tetragonal copper molybdenum selenide Cu2MoSe4 (I-42m, no. 121), free-standing 2D crystal, layer count 1 / HSE12s (remark: doubtful: the run may have ended in a false, metastable or unconverged electronic or spin state) / calculated band gap: 1.60 eV